Q: What does r²SCAN give for TiRh₅P (space group P4/mmm)?
A: The N(E_F) is 0.52 per eV per atom.

Task: estimate the HSE result for BaTa₆O₁₆ (space group Amm2).
Answer: calculated smallest direct gap 4.46 eV, calculated SOC-corrected band gap 3.72 eV and calculated direct gap E_g,dir with spin-orbit coupling included 4.44 eV

Task: estimate the r²SCAN result for YTiPd6 (space group P4/mmm).
Answer: mean Y Bader volume 13.1 Å³, mean Ti Bader volume 9.7 Å³ and mean Pd Bader volume 17.4 Å³

Task: estimate the r²SCAN+U result for MgCrPuO6 (space group P-31c).
Answer: size of the spin moment per chromium atom with spin-orbit interaction included 2.13 μ_B, size of the spin moment per plutonium atom with spin-orbit interaction included 1.88 μ_B, size of the spin moment per oxygen atom with spin-orbit interaction included 0.15 μ_B and spin contribution to the total magnetic moment with SOC 3.92 μB per formula unit

Task: estimate the r²SCAN result for YCuZn₂ (space group Cmcm).
Answer: Y 4d electron count per atom (filled states) 2.7, centroid of the occupied Y 4d PDOS (E_F = 0) -2.30 eV, Cu 3d electron count per atom (filled states) 9.7, centroid of the occupied Cu 3d PDOS (E_F = 0) -3.42 eV, Zn 3d electron count per atom (filled states) 10 and centroid of the occupied Zn 3d PDOS (E_F = 0) -7.38 eV

Task: estimate the r²SCAN result for ScMg₂Zn (space group Cmcm).
Answer: electric field gradient (EFG) V_zz at scandium nuclei -1.21 ×10²¹ V/m², asymmetry parameter of the electric field gradient at Sc 0.51, unsigned quadrupole coupling constant (QCC) of Sc 6.46 MHz, highest Sc NQR frequency 1.35 MHz, electric field gradient (EFG) V_zz at magnesium nuclei 0.80 ×10²¹ V/m² and asymmetry parameter of the electric field gradient at Mg 0.74

Task: estimate the r²SCAN result for HfZr₂Pd₄As₄ (space group Pm).
Answer: elastic stiffness C44 56.2 GPa, elastic stiffness C55 49.3 GPa, elastic stiffness C66 72.1 GPa, elastic stiffness C15 1.2 GPa, elastic stiffness C25 1.7 GPa and elastic stiffness C35 5.9 GPa

Q: What does r²SCAN+U give for Cs2Rb4ZnFeO5 (space group Cm)?
A: The nearest-neighbour Fe–O distance is 1.87 Å, the nearest-neighbour Zn–O distance is 1.87 Å, the nearest-neighbour Rb–O distance is 2.74 Å and the nearest-neighbour Cs–O distance is 3.09 Å.

Q: What does r²SCAN+rVV10 give for AgPdCl₄ (space group P1̄)?
A: The conduction-band effective mass at 17° to the b direction is 2.0 mₑ, the electron effective mass along an axis tilted 19 degrees from [11̄1] is 7.2 mₑ and the effective electron mass at 32° to the a* axis is 22 mₑ.

Task: estimate the r²SCAN result for SrAg₂Zn (space group Pnma).
Answer: E_form -0.23 eV/atom

Q: What does r²SCAN give for BaAuIn2Ga (space group I4mm)?
A: The electric field gradient (EFG) V_zz at barium nuclei is 6.83 ×10²¹ V/m², the asymmetry parameter of the electric field gradient at Ba is 0.00, the unsigned quadrupole coupling constant (QCC) of Ba is 39.0 MHz, the highest Ba NQR frequency is 19.5 MHz, the electric field gradient (EFG) V_zz at indium nuclei is -8.10 ×10²¹ V/m² and the asymmetry parameter of the electric field gradient at In is 0.17.

Q: What does r²SCAN give for Mg₄B₆O₁₂S (space group I4̄3m)?
A: The K/G is 2.23, the v_l is 9.97 km/s, the S-wave velocity V_S is 5.28 km/s, the average sound velocity is 5.90 km/s, the characteristic Debye temperature Θ is 820 K and the minimum lattice thermal conductivity is 2.5 W/mK.

Task: estimate the r²SCAN result for SrTaO₂N (space group Pc).
Answer: nearest-neighbour Ta–N distance 1.89 Å, nearest-neighbour Ta–O distance 2.00 Å and nearest-neighbour Sr–O distance 2.54 Å

Q: What does r²SCAN give for Dy₃GaO₆ (space group Cmc2₁)?
A: The CBM effective mass is 0.46 mₑ.

Q: What does r²SCAN+U give for GdNi₇O₁₂ (space group Im3̄)?
A: The σ_abs/V for a small spherical nanoparticle in water at λ = 400–700 nm is 22 μm²/μm³ and the σ_abs/V for a small spherical nanoparticle in water at λ = 700–1350 nm is 13 μm²/μm³.

Q: What does r²SCAN + SOC give for FrSn₂Cl₅ (space group I4/mcm)?
A: The valence-band spin-splitting energy is 0.00 meV, the spin-splitting parameter α of the valence band is 0.00 eV Å, the spin splitting Δ_CB is 0.00 meV and the conduction-band spin-splitting constant α is 0.00 eV Å.